Calculated properties

Task: estimate the DFT-r2SCAN result for C1 Hf4 N1 [I4_1md].
Answer: N(EF) with SOC 0.43 per eV per atom and cohesive energy with SOC 7.13 eV/atom

Task: estimate the DFT-r2SCAN result for Cu2 Na1 Te2 [P-3m1].
Answer: N(EF) with SOC 0.53 per eV per atom

Q: What does DFT-r2SCAN give for Pt4Cu3B3 [I-43d]?
A: The N(EF) with SOC is 0.47 per eV per atom and the cohesive energy with SOC is 5.27 eV/atom.

Q: What does DFT-r2SCAN give for La2RhIrB2N2 [P-4m2]?
A: The N(EF) with SOC is 0.20 per eV per atom and the cohesive energy with SOC is 6.41 eV/atom.

Task: estimate the DFT-r2SCAN result for Cr5 Se2 Te6 [C2/m].
Answer: N(EF) with SOC 0.28 per eV per atom

Q: What does DFT-r2SCAN give for Al6 Ge1 Hf2 [C2/m]?
A: The N(EF) with SOC is 0.43 per eV per atom.

Task: estimate the DFT-r2SCAN result for Ag4Te2Se [C2/m].
Answer: N(EF) with SOC 0.16 per eV per atom

Task: estimate the DFT-r2SCAN result for ordered Ta0.75Nb0.25Mo2 [Immm].
Answer: N(EF) with SOC 0.42 per eV per atom

Task: estimate the DFT-r2SCAN result for Au6 Ga1 Sn1 Sr2 [Pmmn].
Answer: N(EF) with SOC 0.36 per eV per atom

Task: estimate the DFT-r2SCAN result for Ag1 Au2 Nb1 [P4/mmm].
Answer: N(EF) with SOC 0.62 per eV per atom

Task: estimate the DFT-r2SCAN result for Co1 Ir6 V3 [P2_1/m].
Answer: N(EF) with SOC 0.58 per eV per atom and cohesive energy with SOC 6.14 eV/atom

Q: What does DFT-r2SCAN give for Mn4 Pd4 Pt5 [I4/m]?
A: The N(EF) with SOC is 0.57 per eV per atom.